Sr2NiPd3Ge4 (P-4m2, No. 115) / r2SCAN / number of electrons in occupied 3d states per Ni atom: 8.9 / occupied Ni 3d band center relative to the Fermi level: -1.75 eV / number of electrons in occupied 4d states per Pd atom: 9.3 / occupied Pd 4d band center relative to the Fermi level: -3.61 eV / number of electrons in occupied 4s states per Ge atom: 1.6 / occupied Ge 4s band center relative to the Fermi level: -8.67 eV
Li2CdGeS4 (Pmn21) / r2SCAN / number of electrons in occupied 4d states per Cd atom: 10 / DOS-weighted average of E − E_VBM over occupied Cd 4d states: -7.29 eV / number of electrons in occupied 4s states per Ge atom: 1.2 / DOS-weighted average of E − E_VBM over occupied Ge 4s states: -9.56 eV / number of electrons in occupied 4p states per Ge atom: 2.2 / number of electrons in occupied 3p states per S atom: 4.9
CsV2AsO8 (P-3, No. 147) / r2SCAN / number of electrons in occupied 5p states per Cs atom: 6.0 / DOS-weighted average of E − E_VBM over occupied Cs 5p states: -5.29 eV / number of electrons in occupied 3d states per V atom: 2.9 / DOS-weighted average of E − E_VBM over occupied V 3d states: -2.86 eV / number of electrons in occupied 4s states per As atom: 0.6 / DOS-weighted average of E − E_VBM over occupied As 4s states: -9.20 eV
CoPt2 (I4/mmm, No. 139) / r2SCAN / number of electrons in occupied 3d states per Co atom: 7.6 / occupied Co 3d band center relative to the Fermi level: -2.88 eV / number of electrons in occupied 5d states per Pt atom: 9.0 / occupied Pt 5d band center relative to the Fermi level: -3.52 eV
Ba3Pd2As3 (Cmcm, No. 63) / r2SCAN+rVV10 / number of electrons in occupied 5p states per Ba atom: 6.0 / occupied Ba 5p band center relative to the Fermi level: -13.29 eV / number of electrons in occupied 4d states per Pd atom: 9.5 / occupied Pd 4d band center relative to the Fermi level: -2.63 eV / number of electrons in occupied 4s states per As atom: 1.7 / occupied As 4s band center relative to the Fermi level: -10.27 eV
C12H16AgBF4N4O2 (P-4, No. 81) / r2SCAN+rVV10 / number of electrons in occupied 2p states per O atom: 4.6 / DOS-weighted average of E − E_VBM over occupied O 2p states: -3.36 eV / number of electrons in occupied 2p states per N atom: 3.6 / DOS-weighted average of E − E_VBM over occupied N 2p states: -3.54 eV / number of electrons in occupied 1s states per H atom: 0.7 / DOS-weighted average of E − E_VBM over occupied H 1s states: -5.09 eV
double perovskite Gd2ZnTiO6 / r2SCAN / number of electrons in occupied 5d states per Gd atom: 1.2 / DOS-weighted average of E − E_VBM over occupied Gd 5d states: -2.79 eV / number of electrons in occupied 4f states per Gd atom: 7.1 / DOS-weighted average of E − E_VBM over occupied Gd 4f states: -2.44 eV / number of electrons in occupied 3d states per Zn atom: 9.9 / DOS-weighted average of E − E_VBM over occupied Zn 3d states: -4.23 eV
C13H15NO4S (P21) / r2SCAN+rVV10 / number of electrons in occupied 2p states per N atom: 3.7 / DOS-weighted average of E − E_VBM over occupied N 2p states: -6.22 eV / number of electrons in occupied 3p states per S atom: 4.4 / DOS-weighted average of E − E_VBM over occupied S 3p states: -1.34 eV